DFT (r2SCAN) run on Ti4In3Al (P4/mmm) finished: theoretical band gap = 0.00 eV